Compound & Symmetry & System & Method & Remark & Result \\
\hline
NiSbTe$_{4}$ & P2/m, no. 10 & +1.6% biaxial strain in the (010) plane, other dimensions held & PBE+D3(BJ) & - & mean distance to the nearest neighbour 2.708 Å; shortest distance from Sb to its first shell of neighbours 3.030 Å; longest distance from Sb to its first shell of neighbours 3.066 Å \\
R8 Ge & R-3 & +2.4% biaxial strain in the (0001) plane, other dimensions held & GGA-PBE & - & mean distance to the nearest neighbour 2.536 Å; shortest distance from Ge to its first shell of neighbours 2.521 Å; longest distance from Ge to its first shell of neighbours 2.581 Å \\
Hf2SeSF4 & P4/mmm & +5.4% shear strain between [001] and [110] & GGA-PBE & - & mean distance to the nearest neighbour 2.178 Å; shortest distance from S to its first shell of neighbours 2.419 Å; longest distance from S to its first shell of neighbours 2.425 Å \\
SiCO4 & P2 & -3.6% biaxial strain in the (010) plane, other dimensions held & GGA-PBEsol & - & mean distance to the nearest neighbour 1.431 Å; shortest distance from C to its first shell of neighbours 1.350 Å; longest distance from C to its first shell of neighbours 1.420 Å \\
WMo3O12 & Pm & +5.4% shear strain between [100] and [001] & rev-vdW-DF2 & - & mean distance to the nearest neighbour 1.778 Å; shortest distance from O to its first shell of neighbours 1.680 Å; longest distance from O to its first shell of neighbours 1.955 Å \\
CaCdAsI & Pmm2 & +3% uniaxial strain along [001], other dimensions held & GGA-PBEsol & - & mean distance to the nearest neighbour 2.759 Å; shortest distance from Cd to its first shell of neighbours 2.547 Å; longest distance from Cd to its first shell of neighbours 2.547 Å \\
HfZr3O8 & Pmm2 & +2% uniaxial strain along [010], other dimensions held & GGA-PBEsol & - & mean distance to the nearest neighbour 2.076 Å; shortest distance from Hf to its first shell of neighbours 2.062 Å; longest distance from Hf to its first shell of neighbours 2.078 Å \\
Ta$_{2}$NiSe$_{5}$ & - & ultrathin sheet, +3% biaxial strain in its plane & GGA-PBE & - & mean distance to the nearest neighbour 2.490 Å; height between the outermost atoms 4.165 Å; shortest distance from Ta to its first shell of neighbours 2.576 Å; longest distance from Ta to its first shell of neighbours 2.873 Å \\
HfWN & Cm & +3.38% shear strain between [100] and [001] & GGA-PBE & - & mean distance to the nearest neighbour 2.130 Å; shortest distance from W to its first shell of neighbours 2.088 Å; longest distance from W to its first shell of neighbours 2.220 Å \\
TaS2 & - & sheet & GGA-PBE & - & mean distance to the nearest neighbour 2.482 Å; height between the outermost atoms 3.068 Å; lattice constant a 3.380 Å; mean distance from the Ta site to its 6 nearest neighbours 2.482 Å \\
PtNiGeSi & Pmn2$_{1}$, no. 31 & +3% uniaxial strain along [010], other dimensions held & GGA-PBE & - & mean distance to the nearest neighbour 2.441 Å; shortest distance from Ni to its first shell of neighbours 2.397 Å; longest distance from Ni to its first shell of neighbours 3.177 Å \\
Bi2Te3 & - & sheet & GGA-PBEsol & - & mean distance to the nearest neighbour 3.076 Å; height between the outermost atoms 7.505 Å; lattice constant a 4.337 Å; mean distance from the Te site to its first shell of neighbours 3.132 Å \\
ScRu2 & P63/mmc & +2.25% biaxial strain in the (10-10) plane, other dimensions held & r2SCAN meta-GGA & - & mean distance to the nearest neighbour 2.690 Å; shortest distance from Ru to its first shell of neighbours 2.491 Å; longest distance from Ru to its first shell of neighbours 2.697 Å \\
La2TaNbO8 & P2 & +1% uniaxial strain along [001], other dimensions held & GGA-PBEsol & - & mean distance to the nearest neighbour 2.004 Å; shortest distance from Nb to its first shell of neighbours 1.856 Å; longest distance from Nb to its first shell of neighbours 2.241 Å \\
orthorhombic ZnGeN$_{2}$ & - & +3% shear strain between [001] and [010] & GGA-PBEsol & - & mean distance to the nearest neighbour 1.899 Å; shortest distance from N to its first shell of neighbours 1.851 Å; longest distance from N to its first shell of neighbours 2.040 Å \\
collapsed tetragonal CaFe$_{2}$As$_{2}$ & I4/mmm, no. 139 & -2.4% biaxial strain in the (110) plane, other dimensions held & GGA-PBEsol & - & mean distance to the nearest neighbour 2.414 Å; shortest distance from As to its first shell of neighbours 2.261 Å; longest distance from As to its first shell of neighbours 2.261 Å \\
PaOBr$_{3}$ & C2/m, no. 12 & +1.2% shear strain between [100] and [010] & r²SCAN+D3(BJ) & - & mean distance to the nearest neighbour 2.526 Å; shortest distance from Pa to its first shell of neighbours 2.182 Å; longest distance from Pa to its first shell of neighbours 2.325 Å \\
GeSi$_{2}$N$_{4}$ & Imma, no. 74 & +2.25% shear strain between [010] and [001] & GGA-PBEsol & - & mean distance to the nearest neighbour 1.827 Å; shortest distance from Ge to its first shell of neighbours 1.957 Å; longest distance from Ge to its first shell of neighbours 1.982 Å \\
Y$_{2}$HfGeO$_{7}$ & Cm, no. 8 & +1.6% uniaxial strain along [010], other dimensions held & GGA-PBEsol & - & mean distance to the nearest neighbour 1.914 Å; shortest distance from Ge to its first shell of neighbours 1.750 Å; longest distance from Ge to its first shell of neighbours 1.806 Å \\
cubic perovskite CsCdF3 & Pm-3m & -2.4% biaxial strain parallel to (001), zero out-of-plane strain & GGA-PBEsol & - & mean distance to the nearest neighbour 2.366 Å; shortest distance from Cd to its first shell of neighbours 2.175 Å; longest distance from Cd to its first shell of neighbours 2.229 Å \\
YTaO4 & P-4m2 & on the lattice of TiTaO4 & GGA-PBEsol & - & mean distance to the nearest neighbour 2.082 Å; mean distance from the Y site to its 4 nearest neighbours 2.156 Å \\
Ta$_{3}$NbC$_{2}$N$_{2}$ & P3m1, no. 156 & +2% uniaxial strain along [0001], other dimensions held & GGA-PBE & - & mean distance to the nearest neighbour 2.069 Å; shortest distance from Ta to its first shell of neighbours 2.055 Å; longest distance from Ta to its first shell of neighbours 2.124 Å \\
Zr$_{2}$Se$_{3}$S & - & ultrathin sheet, -3% biaxial strain in its plane & GGA-PBEsol & - & mean distance to the nearest neighbour 2.587 Å; height between the outermost atoms 3.304 Å; shortest distance from Zr to its first shell of neighbours 2.519 Å; longest distance from Zr to its first shell of neighbours 2.671 Å \\
In$_{4}$GaAlP$_{6}$ & Cm, no. 8 & +3% uniaxial strain along [100], other dimensions held & GGA-PBEsol & - & mean distance to the nearest neighbour 2.479 Å; shortest distance from P to its first shell of neighbours 2.411 Å; longest distance from P to its first shell of neighbours 2.565 Å \\
TiTaW2Co12 & Amm2 & +1.5% biaxial strain in the (001) plane, other dimensions held & GGA-PBEsol & - & mean distance to the nearest neighbour 2.499 Å; shortest distance from Ti to its first shell of neighbours 2.507 Å; longest distance from Ti to its first shell of neighbours 2.557 Å \\
TiCoNiSi$_{3}$ & R3m, no. 160 & +2% biaxial strain in the (0001) plane, other dimensions held & GGA-PBE & - & mean distance to the nearest neighbour 2.370 Å; shortest distance from Ni to its first shell of neighbours 2.411 Å; longest distance from Ni to its first shell of neighbours 2.546 Å \\
Al3NPAs & P3m1 & -2.4% uniaxial strain along [0001] & GGA-PBEsol & doubtful: the k-mesh, or the interpolation on it, may be too coarse & mean distance to the nearest neighbour 2.139 Å; shortest distance from P to its first shell of neighbours 2.287 Å; longest distance from P to its first shell of neighbours 2.320 Å \\
HfWTi2O8 & C222 & +3% biaxial strain in the (001) plane, other dimensions held & GGA-PBEsol & - & mean distance to the nearest neighbour 1.991 Å; shortest distance from Ti to its first shell of neighbours 1.988 Å; longest distance from Ti to its first shell of neighbours 2.086 Å \\
InAlPSb & R3m & +2% biaxial strain in the (0001) plane, other dimensions held & DFT-LDA & - & mean distance to the nearest neighbour 2.571 Å; shortest distance from Al to its first shell of neighbours 2.541 Å; longest distance from Al to its first shell of neighbours 2.657 Å \\
Al4WC5 & R-3m & on the lattice of Zr4WC5 & GGA-PBEsol & - & mean distance to the nearest neighbour 2.161 Å; mean distance from the Al site to its 6 nearest neighbours 2.349 Å \\
Sb$_{4}$SeTe$_{5}$ & R$\bar{3}$m, no. 166 & -2.25% biaxial strain in the (001) plane, other dimensions held & PBE+D3(BJ) & - & mean distance to the nearest neighbour 2.982 Å; shortest distance from Te to its first shell of neighbours 2.968 Å; longest distance from Te to its first shell of neighbours 3.111 Å \\
Mg3Zn4O7 & Imm2 & +0.75% shear strain between [010] and [100] & GGA-PBEsol & - & mean distance to the nearest neighbour 1.968 Å; shortest distance from Mg to its first shell of neighbours 1.962 Å; longest distance from Mg to its first shell of neighbours 1.975 Å \\